Simulation summary

PBEsol+DMFT gives cubic Co2MnGe (space group Fm-3m) (+3% isotropic strain within the (001) plane) a largest long-lived d-shell local moment in the paramagnetic state of 3.382 Bohr magnetons and a largest instantaneous d-electron local moment of 3.566 Bohr magnetons. PBEsol+DMFT gives orthorhombic Co6TiTa (space group Pmm2) a largest long-lived d-shell local moment in the paramagnetic state of 0.338 Bohr magnetons, a largest instantaneous d-electron local moment of 1.616 Bohr magnetons and a quasiparticle mass enhancement of 1.575. PBEsol+DMFT predicts that AlMo (space group C2/m) has a largest long-lived d-shell local moment in the paramagnetic state of 0.145 Bohr magnetons, a largest instantaneous d-electron local moment of 1.753 Bohr magnetons and a quasiparticle mass enhancement of 1.125. PBEsol+DMFT predicts that VPt3 (space group Pm-3m) has a largest long-lived d-shell local moment in the paramagnetic state of 1.316 Bohr magnetons, a largest instantaneous d-electron local moment of 2.198 Bohr magnetons and a quasiparticle mass enhancement of 2.052. PBEsol+DMFT predicts that tetragonal Ni4Pt4RuFe (space group P4mm) (-0.75% isotropic strain within the (110) plane) has a largest long-lived d-shell local moment in the paramagnetic state of 2.468 Bohr magnetons and a largest instantaneous d-electron local moment of 2.716 Bohr magnetons. PBEsol+DMFT predicts that tetragonal chromium phosphide (space group I4_1md) has a largest long-lived d-shell local moment in the paramagnetic state of 0.361 Bohr magnetons, a largest instantaneous d-electron local moment of 1.905 Bohr magnetons and a quasiparticle mass enhancement of 1.375. PBEsol+DMFT gives CoPt (space group P-3m1) (+1% biaxial strain in the (0001) plane) a largest long-lived d-shell local moment in the paramagnetic state of 1.260 Bohr magnetons, a largest instantaneous d-electron local moment of 1.784 Bohr magnetons and a quasiparticle mass enhancement of 2.729. PBEsol+DMFT gives tetragonal Pd9Mn7 (space group I4/mmm) (at 12 GPa) (remark: not the ground state) a largest long-lived d-shell local moment in the paramagnetic state of 3.985 Bohr magnetons and a largest instantaneous d-electron local moment of 4.069 Bohr magnetons. PBEsol+DMFT predicts that orthorhombic Pt5Co3 (space group Pmm2) (in the unit cell of Co3Ni5) has a largest long-lived d-shell local moment in the paramagnetic state of 0.653 Bohr magnetons, a largest instantaneous d-electron local moment of 1.543 Bohr magnetons and a quasiparticle mass enhancement of 1.591. PBEsol+DMFT gives cubic Ir2TiGe (space group Fm-3m) (in the unit cell of FeIr2Ge) a largest long-lived d-shell local moment in the paramagnetic state of 0.131 Bohr magnetons, a largest instantaneous d-electron local moment of 1.528 Bohr magnetons and a quasiparticle mass enhancement of 1.045. PBEsol+DMFT gives MgCu2ZnO4 (space group Pmm2) (Pmm2 order with 67% unlike pairs) a largest long-lived d-shell local moment in the paramagnetic state of 0.927 Bohr magnetons and a largest instantaneous d-electron local moment of 0.967 Bohr magnetons. PBEsol+DMFT predicts that monoclinic TaNiF6 (space group C2/m) (in the unit cell of PdTaF6) has a largest long-lived d-shell local moment in the paramagnetic state of 0.988 Bohr magnetons and a largest instantaneous d-electron local moment of 1.008 Bohr magnetons. PBEsol+DMFT gives CrS2 (space group Fmm2) (on the lattice of VS2) a largest long-lived d-shell local moment in the paramagnetic state of 0.230 Bohr magnetons and a largest instantaneous d-electron local moment of 1.997 Bohr magnetons. PBEsol+DMFT gives orthorhombic Pd5Fe2 (space group Immm) (in the unit cell of Fe2Co5) a largest long-lived d-shell local moment in the paramagnetic state of 2.209 Bohr magnetons and a largest instantaneous d-electron local moment of 2.561 Bohr magnetons. PBEsol+DMFT predicts that CoPd5 (space group P-6m2) (+1.6% biaxial strain in the (0001) plane) has a largest long-lived d-shell local moment in the paramagnetic state of 1.886 Bohr magnetons and a largest instantaneous d-electron local moment of 2.050 Bohr magnetons. PBEsol+DMFT gives hexagonal Ga3NiSc3Ge2 (space group P-62m) a largest long-lived d-shell local moment in the paramagnetic state of 0.088 Bohr magnetons, a largest instantaneous d-electron local moment of 1.006 Bohr magnetons and a quasiparticle mass enhancement of 1.065.